First-principles data

We ran rev-vdW-DF2 on an adlayer of atomic N on N-terminated ε-TaN(10-11) (supercell area of 1.12 nm²) (remark: lies above a mixture of thinner and denser layers in rev-vdW-DF2) and found that its work function for an areal density of 5.4 adsorbates per nm² is 5.48 eV and its Δq_Bader per adsorbate (mean, negative for electron gain) at 5.4 nm⁻² is -1.28 e. We ran RPBE//r²SCAN+rVV10 on initially bare Ru(0001), after adsorbing 4.0 S per nm² (0.76 nm² cell) (remark: r2SCAN+rVV10 missed its lab check on level shifts) and found that its φ is 4.93 eV and its work-function difference, modified minus unmodified surface is 0.13 eV. We ran r²SCAN+rVV10 on a pseudomorphic Ta overlayer on W(110) (2 ML) and found that its E_vac − EF is 5.16 eV, its shortest adlayer–W(substrate) interatomic distance, first adlayer is 2.79 Å, its Bader partial charge per atom in the first layer is 0.33 e, its magnitude of the Hirshfeld spin moment per top-layer atom is 0.00 Bohr magnetons and its surface-layer d-band centre with respect to the Fermi level is 1.30 eV. When an adlayer of EtCp on Al/Co-terminated CoAl(110) (supercell area of 0.91 nm²) is calculated with rev-vdW-DF2 (remark: lies above a mixture of thinner and denser layers in rev-vdW-DF2), the work function for an areal density of 3.3 adsorbates per nm² is 3.70 eV and the Δq_Bader per adsorbate (mean, negative for electron gain) at 3.3 nm⁻² is -0.93 e. We ran r²SCAN+rVV10 on a full inhibitor layer of CF3COOH (bound by CF3COOH → C2OF3* + O* + ½ H2) on clean (110) surface of tungsten (3.4 molecules per nm² in a 1.48 nm² surface cell) (remark: the first product reacted further) and found that its E_vac − EF is 5.98 eV. We ran rev-vdW-DF2 on atomic boron overlayer on the cobalt (0001) surface (supercell area of 0.85 nm²) and found that its work function for an areal density of 1.2 adsorbates per nm² is 5.28 eV and its Δq_Bader per adsorbate (mean, negative for electron gain) at 1.2 nm⁻² is -0.08 e. When an adlayer of CHC on Si-terminated hexagonal MoSi2(10-11) (1.07 nm² cell) is calculated with rev-vdW-DF2, the work function for an areal density of 0.9 adsorbates per nm² is 4.96 eV, the Δq_Bader per adsorbate (mean, negative for electron gain) at 0.9 nm⁻² is -2.31 e, the work function for an areal density of 1.9 adsorbates per nm² is 4.89 eV, the Δq_Bader per adsorbate (mean, negative for electron gain) at 1.9 nm⁻² is -2.33 e, the work function for an areal density of 2.8 adsorbates per nm² is 4.66 eV and the Δq_Bader per adsorbate (mean, negative for electron gain) at 2.8 nm⁻² is -2.49 e. When initially bare Cu(111), after adsorbing 1.5 I per nm² (0.66 nm² cell) is calculated with RPBE//r²SCAN+rVV10 (remark: r2SCAN+rVV10 missed its lab check on level shifts), the φ is 4.51 eV and the work-function difference, modified minus unmodified surface is -0.15 eV. When a pseudomorphic Os overlayer on Ir(100) (1 ML coverage) is calculated with r²SCAN+rVV10, the E_vac − EF is 5.62 eV, the shortest adlayer–Ir(substrate) interatomic distance, first adlayer is 2.62 Å, the Bader partial charge per atom in the first layer is 0.08 e, the magnitude of the Hirshfeld spin moment per top-layer atom is 0.00 Bohr magnetons and the surface-layer d-band centre with respect to the Fermi level is -1.65 eV. We ran rev-vdW-DF2 on an adlayer of tmeda on Ni/Si-terminated NiSi(111) (1.54 nm² cell, tmeda: tetramethylethylenediamine) and found that its work function for an areal density of 0.6 adsorbates per nm² is 3.37 eV, its Δq_Bader per adsorbate (mean, negative for electron gain) at 0.6 nm⁻² is -0.01 e, its work function for an areal density of 1.3 adsorbates per nm² is 2.56 eV, its Δq_Bader per adsorbate (mean, negative for electron gain) at 1.3 nm⁻² is -0.04 e, its work function for an areal density of 1.9 adsorbates per nm² is 2.54 eV and its Δq_Bader per adsorbate (mean, negative for electron gain) at 1.9 nm⁻² is -0.06 e. We ran RPBE//r²SCAN+rVV10 on the Ni(110) surface carrying 5.9 adsorbed hydrogen atoms per nm², with no termination before adsorption (0.68 nm² supercell) (remark: its electronic state is in doubt; r2SCAN+rVV10 missed its lab check on level shifts) and found that its φ is 4.38 eV and its work-function difference, modified minus unmodified surface is 0.07 eV. We ran rev-vdW-DF2 on C/NiSi2(111) adlayer system with atomic C on the Si termination (supercell area of 1.15 nm²) (remark: the surface itself rearranges; lies above a mixture of thinner and denser layers in rev-vdW-DF2) and found that its work function for an areal density of 3.5 adsorbates per nm² is 4.86 eV and its Δq_Bader per adsorbate (mean, negative for electron gain) at 3.5 nm⁻² is -2.11 e. We ran RPBE on rescaled r²SCAN geometries on a free-standing 0.42 nm thick (110) film of RhAl in Pm-3m (2 atomic layers) (remark: this method missed its lab check on elements' work functions) and found that its electron work function is 4.63 eV. We ran RPBE on rescaled r²SCAN geometries on a freestanding 0.64 nm (100) film of Mo2N (molybdenum nitride) in No. 141 (thickness of 3 atomic planes) (remark: this method missed its lab check on elements' work functions) and found that its electron work function is 3.81 eV. When a freestanding 0.73 nm (010) film of TiSi (titanium silicide) in No. 62 (thickness of 4 atomic planes) is calculated with DFT (r2SCAN) (remark: this method missed its lab check on elements' work functions), the electron work function is 3.96 eV. We ran r²SCAN+rVV10 on a pseudomorphic Ag overlayer on Os(0001) (2 ML) and found that its E_vac − EF is 4.72 eV, its shortest adlayer–Os(substrate) interatomic distance, first adlayer is 2.90 Å, its Bader partial charge per atom in the first layer is 0.02 e, its magnitude of the Hirshfeld spin moment per top-layer atom is 0.00 Bohr magnetons and its surface-layer d-band centre with respect to the Fermi level is -4.56 eV.